Calculated properties

rev-vdW-DF2 run on In3Te4 (R-3m) finished: ρ_calc = 6.53 g cm⁻³, energy relative to the most stable decomposition products = -2 meV/atom, DOS at the Fermi level = 0.22 per eV per atom
r2SCAN meta-GGA run on Zn₂Al₃SiAsTe₇ (Pm, monoclinic), (110) slab finished: γ_surf = 0.35 J/m^2
r2SCAN+U run on Hf₃V₄O₁₆ (P-1, triclinic) finished: formation energy = -2.91 eV/atom
r2SCAN meta-GGA run on ZrNbC₂ (P4/mmm, tetragonal) finished: formation energy = -0.81 eV/atom
r2SCAN+rVV10 run on Hf₄Be₂GeSiTe₂ (Imm2, orthorhombic) finished: total magnetic moment per atom = 0.00 μB/atom
r2SCAN meta-GGA run on ScZrNb₄Cu₃ (P4/nmm, tetragonal) finished: formation energy = -0.07 eV/atom
DFT (PBEsol) run on osmium disilicide (OsSi₂) (C2/m, monoclinic) finished: volume = 14.0 Å^3/atom
r2SCAN meta-GGA run on Ni2Pd3 (P4/nmm) finished: max. atomic moment = 1.08 Bohr magnetons, magnetization = 0.47 T, absolute DOS spin polarization at E_F = 64 %, magnetic energy difference ΔE = E_other − E_FM (lowest-energy other order) = 6 meV per magnetic atom
r2SCAN meta-GGA run on HfSnS₃ (R-3, rhombohedral) finished: G = 14 GPa, E = 36 GPa
r2SCAN meta-GGA run on HoNb₃O₆ (P6₃22, hexagonal) finished: ρ_calc = 7.08 g cm⁻³, energy relative to the most stable decomposition products = -25 meV/atom
r2SCAN, quasi-harmonic to first order run on Nd₄Zn₁₂PbSnGe₄ (Pmm2, orthorhombic) finished: r2SCAN-calculated average linear thermal expansivity at room temperature = 19.5 10⁻⁶/K, r2SCAN Grüneisen parameter γ at room temperature = 2.22, isochoric temperature derivative of pressure at room temperature from r2SCAN = 4.53 MPa/K
r2SCAN meta-GGA run on Sc₅As₄Te (Immm, orthorhombic), (001) slab finished: vacuum work function = 3.52 eV
r2SCAN+rVV10 run on LiTa₈Mo₄N₁₆ (P4/mmm, tetragonal) finished: total magnetic moment per atom = 0.00 μB/atom
r2SCAN meta-GGA run on MgNi₂Ge (Fm-3m, cubic) finished: ρ_calc = 7.15 g cm⁻³, energy relative to the most stable decomposition products = 113 meV/atom, cohesive energy (E_coh) = 3.96 eV/atom, DOS at the Fermi level = 0.51 per eV per atom
r2SCAN meta-GGA run on Tm₂NiSn₆ (Cmmm, orthorhombic) (remark: 4f moments left out) finished: total magnetic moment per atom = 0.00 μB/atom
r2SCAN+rVV10 with independent particles and HSE06's gap, where absorption reaches 1 per μm run on In₂PTe (P-3m1, trigonal) finished: threshold energy hν for an absorption coefficient of 1 per micron = 1.45 eV